Relaxed structures from a DFT study of Ni2Al3 (P-3m1); D513 structure, in shear on (0001) along [-12-10]

They can include metastable forms, forms that only their symmetry keeps from distorting, and reference structures, such as a clean host or a free molecule. Many lattices were held, and may come from another functional.

The crystal (Ni2Al3), relaxed in r2SCAN with its shear strain held at 1.4% and its other strains free:
{"group": "P-1", "cell": {"a": 4.002, "b": 4.002, "c": 4.861, "alpha": 89.2, "beta": 89.6, "gamma": 60.01}, "sites": [["Al", "1a", 0, 0, 0], ["Al", "2i", 0.3333, 0.3337, 0.6483], ["Ni", "2i", 0.3333, 0.3327, 0.1461]]}

The crystal (Ni2Al3), relaxed in r2SCAN with its shear strain held at 3.5% and its other strains free:
{"group": "P-1", "cell": {"a": 4.003, "b": 4.003, "c": 4.863, "alpha": 88.0, "beta": 89.03, "gamma": 60.01}, "sites": [["Al", "1a", 0, 0, 0], ["Al", "2i", 0.3329, 0.3346, 0.6483], ["Ni", "2i", 0.3333, 0.3315, 0.1461]]}

The crystal (Ni2Al3), relaxed in r2SCAN with its shear strain held at 7% and its other strains free:
{"group": "P-1", "cell": {"a": 4.006, "b": 4.008, "c": 4.871, "alpha": 88.09, "beta": 85.99, "gamma": 60.02}, "sites": [["Al", "1a", 0, 0, 0], ["Al", "2i", 0.3365, 0.3316, 0.6485], ["Ni", "2i", 0.3298, 0.3331, 0.1461]]}

The crystal (Ni2Al3), relaxed in r2SCAN with its shear strain held at 10.5% and its other strains free:
{"group": "P-1", "cell": {"a": 4.011, "b": 4.014, "c": 4.884, "alpha": 86.79, "beta": 84.0, "gamma": 60.04}, "sites": [["Al", "1a", 0, 0, 0], ["Al", "2i", 0.3314, 0.3291, 0.3513], ["Ni", "2i", 0.339, 0.333, 0.8539]]}

The crystal (Ni2Al3), relaxed in r2SCAN with its shear strain held at 14% and its other strains free:
{"group": "P-1", "cell": {"a": 4.017, "b": 4.021, "c": 4.9, "alpha": 85.62, "beta": 82.02, "gamma": 60.15}, "sites": [["Al", "1a", 0, 0, 0], ["Al", "2i", 0.3303, 0.3254, 0.3506], ["Ni", "2i", 0.3411, 0.3329, 0.8538]]}

The crystal (Ni2Al3), relaxed in r2SCAN with its shear strain held at 17.5% and its other strains free:
{"group": "P-1", "cell": {"a": 4.023, "b": 4.032, "c": 4.918, "alpha": 84.32, "beta": 80.04, "gamma": 60.41}, "sites": [["Al", "1a", 0, 0, 0], ["Al", "2i", 0.3271, 0.3192, 0.3491], ["Ni", "2i", 0.3435, 0.3337, 0.8531]]}

The crystal (Ni2Al3), relaxed in r2SCAN with its shear strain held at 21% and its other strains free:
{"group": "P-1", "cell": {"a": 4.017, "b": 4.055, "c": 4.911, "alpha": 82.21, "beta": 78.01, "gamma": 61.02}, "sites": [["Al", "1a", 0, 0, 0], ["Al", "2i", 0.3126, 0.3028, 0.3429], ["Ni", "2i", 0.3471, 0.3404, 0.8465]]}

The crystal (Ni2Al3), relaxed in r2SCAN with its shear strain held at 20.12% and its other strains free:
{"group": "P-1", "cell": {"a": 4.018, "b": 4.047, "c": 4.922, "alpha": 82.95, "beta": 78.54, "gamma": 60.81}, "sites": [["Al", "1a", 0, 0, 0], ["Al", "2i", 0.3191, 0.3089, 0.3453], ["Ni", "2i", 0.3459, 0.3374, 0.8496]]}

The crystal (Ni2Al3), relaxed in r2SCAN with its shear strain held at 19.25% and its other strains free:
{"group": "P-1", "cell": {"a": 4.02, "b": 4.041, "c": 4.923, "alpha": 83.44, "beta": 79.04, "gamma": 60.66}, "sites": [["Al", "1a", 0, 0, 0], ["Al", "2i", 0.3225, 0.3128, 0.3468], ["Ni", "2i", 0.345, 0.3359, 0.8511]]}

The crystal (Ni2Al3), relaxed in PBEsol with its shear strain held at 1.4% and its other strains free:
{"group": "P-1", "cell": {"a": 4.004, "b": 4.004, "c": 4.865, "alpha": 89.2, "beta": 89.6, "gamma": 60.0}, "sites": [["Al", "1a", 0, 0, 0], ["Al", "2i", 0.3333, 0.3338, 0.6477], ["Ni", "2i", 0.3333, 0.3326, 0.1457]]}

The crystal (Ni2Al3), relaxed in PBEsol with its shear strain held at 3.5% and its other strains free:
{"group": "P-1", "cell": {"a": 4.006, "b": 4.006, "c": 4.867, "alpha": 88.0, "beta": 89.03, "gamma": 60.01}, "sites": [["Al", "1a", 0, 0, 0], ["Al", "2i", 0.3329, 0.3347, 0.6478], ["Ni", "2i", 0.3333, 0.3314, 0.1457]]}

The crystal (Ni2Al3), relaxed in PBEsol with its shear strain held at 7% and its other strains free:
{"group": "P-1", "cell": {"a": 4.009, "b": 4.01, "c": 4.874, "alpha": 87.91, "beta": 85.99, "gamma": 60.02}, "sites": [["Al", "1a", 0, 0, 0], ["Al", "2i", 0.3318, 0.3315, 0.3521], ["Ni", "2i", 0.3373, 0.3331, 0.8543]]}

The crystal (Ni2Al3), relaxed in PBEsol with its shear strain held at 10.5% and its other strains free:
{"group": "P-1", "cell": {"a": 4.014, "b": 4.016, "c": 4.887, "alpha": 86.8, "beta": 84.0, "gamma": 60.07}, "sites": [["Al", "1a", 0, 0, 0], ["Al", "2i", 0.3311, 0.329, 0.3518], ["Ni", "2i", 0.3394, 0.3329, 0.8543]]}

The crystal (Ni2Al3), relaxed in PBEsol with its shear strain held at 14% and its other strains free:
{"group": "P-1", "cell": {"a": 4.021, "b": 4.025, "c": 4.902, "alpha": 85.65, "beta": 82.01, "gamma": 60.2}, "sites": [["Al", "1a", 0, 0, 0], ["Al", "2i", 0.3299, 0.3251, 0.3512], ["Ni", "2i", 0.3415, 0.3329, 0.8542]]}

The crystal (Ni2Al3), relaxed in PBEsol with its shear strain held at 17.5% and its other strains free:
{"group": "P-1", "cell": {"a": 4.023, "b": 4.036, "c": 4.915, "alpha": 84.29, "beta": 80.03, "gamma": 60.55}, "sites": [["Al", "1a", 0, 0, 0], ["Al", "2i", 0.3261, 0.3175, 0.3494], ["Ni", "2i", 0.3439, 0.3345, 0.8528]]}

The crystal (Ni2Al3), relaxed in PBEsol with its shear strain held at 21% and its other strains free:
{"group": "P-1", "cell": {"a": 4.011, "b": 4.066, "c": 4.868, "alpha": 81.44, "beta": 77.89, "gamma": 61.58}, "sites": [["Al", "1a", 0, 0, 0], ["Al", "2i", 0.3019, 0.292, 0.3411], ["Ni", "2i", 0.3496, 0.3473, 0.8407]]}

The crystal (Ni2Al3), relaxed in PBEsol with its shear strain held at 20.12% and its other strains free:
{"group": "P-1", "cell": {"a": 4.015, "b": 4.05, "c": 4.914, "alpha": 82.85, "beta": 78.51, "gamma": 61.09}, "sites": [["Al", "1a", 0, 0, 0], ["Al", "2i", 0.316, 0.3053, 0.3453], ["Ni", "2i", 0.347, 0.3392, 0.8489]]}

The crystal (Ni2Al3), relaxed in PBEsol with its shear strain held at 19.25% and its other strains free:
{"group": "P-1", "cell": {"a": 4.019, "b": 4.045, "c": 4.917, "alpha": 83.4, "beta": 79.02, "gamma": 60.86}, "sites": [["Al", "1a", 0, 0, 0], ["Al", "2i", 0.3206, 0.3105, 0.347], ["Ni", "2i", 0.3457, 0.337, 0.8507]]}

The crystal (Ni2Al3), relaxed in PBEsol with its shear strain held at 18.65% and its other strains free:
{"group": "P-1", "cell": {"a": 4.021, "b": 4.042, "c": 4.918, "alpha": 83.74, "beta": 79.37, "gamma": 60.73}, "sites": [["Al", "1a", 0, 0, 0], ["Al", "2i", 0.3229, 0.3133, 0.348], ["Ni", "2i", 0.3452, 0.3359, 0.8517]]}

The crystal (Ni2Al3), relaxed in RPBE with its shear strain held at 1.4% and its other strains free:
{"group": "P-1", "cell": {"a": 4.072, "b": 4.073, "c": 4.943, "alpha": 89.2, "beta": 89.6, "gamma": 60.01}, "sites": [["Al", "1a", 0, 0, 0], ["Al", "2i", 0.3333, 0.3338, 0.6474], ["Ni", "2i", 0.3333, 0.3326, 0.1469]]}

The crystal (Ni2Al3), relaxed in RPBE with its shear strain held at 3.5% and its other strains free:
{"group": "P-1", "cell": {"a": 4.073, "b": 4.074, "c": 4.945, "alpha": 88.0, "beta": 89.02, "gamma": 60.03}, "sites": [["Al", "1a", 0, 0, 0], ["Al", "2i", 0.3329, 0.3347, 0.6474], ["Ni", "2i", 0.3333, 0.3314, 0.1468]]}

The crystal (Ni2Al3), relaxed in RPBE with its shear strain held at 7% and its other strains free:
{"group": "P-1", "cell": {"a": 4.077, "b": 4.078, "c": 4.953, "alpha": 85.99, "beta": 88.1, "gamma": 60.05}, "sites": [["Al", "1a", 0, 0, 0], ["Al", "2i", 0.3315, 0.3367, 0.6476], ["Ni", "2i", 0.3331, 0.3296, 0.1469]]}

The crystal (Ni2Al3), relaxed in RPBE with its shear strain held at 10.5% and its other strains free:
{"group": "P-1", "cell": {"a": 4.082, "b": 4.085, "c": 4.965, "alpha": 87.23, "beta": 84.0, "gamma": 60.07}, "sites": [["Al", "1a", 0, 0, 0], ["Al", "2i", 0.3396, 0.329, 0.6478], ["Ni", "2i", 0.3279, 0.3328, 0.1469]]}

The crystal (Ni2Al3), relaxed in RPBE with its shear strain held at 14% and its other strains free:
{"group": "P-1", "cell": {"a": 4.088, "b": 4.096, "c": 4.981, "alpha": 85.6, "beta": 82.01, "gamma": 60.13}, "sites": [["Al", "1a", 0, 0, 0], ["Al", "2i", 0.3295, 0.3246, 0.3513], ["Ni", "2i", 0.3415, 0.3332, 0.8528]]}

The crystal (Ni2Al3), relaxed in RPBE with its shear strain held at 17.5% and its other strains free:
{"group": "P-1", "cell": {"a": 4.091, "b": 4.11, "c": 4.997, "alpha": 84.23, "beta": 80.03, "gamma": 60.41}, "sites": [["Al", "1a", 0, 0, 0], ["Al", "2i", 0.3254, 0.3169, 0.3492], ["Ni", "2i", 0.3442, 0.3348, 0.8513]]}

The crystal (Ni2Al3), relaxed in RPBE with its shear strain held at 21% and its other strains free:
{"group": "P-1", "cell": {"a": 4.085, "b": 4.142, "c": 4.929, "alpha": 81.12, "beta": 77.84, "gamma": 61.51}, "sites": [["Al", "1a", 0, 0, 0], ["Al", "2i", 0.2985, 0.289, 0.3404], ["Ni", "2i", 0.3499, 0.3498, 0.8369]]}

The crystal (Ni2Al3), relaxed in RPBE with its shear strain held at 19.25% and its other strains free:
{"group": "P-1", "cell": {"a": 4.089, "b": 4.12, "c": 4.998, "alpha": 83.31, "beta": 79.03, "gamma": 60.71}, "sites": [["Al", "1a", 0, 0, 0], ["Al", "2i", 0.3199, 0.3098, 0.3468], ["Ni", "2i", 0.3458, 0.3372, 0.8491]]}

The crystal (Ni2Al3), relaxed in RPBE with its shear strain held at 20.12% and its other strains free:
{"group": "P-1", "cell": {"a": 4.086, "b": 4.126, "c": 4.991, "alpha": 82.7, "beta": 78.51, "gamma": 60.93}, "sites": [["Al", "1a", 0, 0, 0], ["Al", "2i", 0.3147, 0.3043, 0.3448], ["Ni", "2i", 0.3467, 0.3398, 0.8468]]}

The crystal (Ni2Al3), relaxed in RPBE with its shear strain held at 18.44% and its other strains free:
{"group": "P-1", "cell": {"a": 4.09, "b": 4.114, "c": 4.999, "alpha": 83.78, "beta": 79.5, "gamma": 60.55}, "sites": [["Al", "1a", 0, 0, 0], ["Al", "2i", 0.3229, 0.3136, 0.3481], ["Ni", "2i", 0.3451, 0.3357, 0.8504]]}
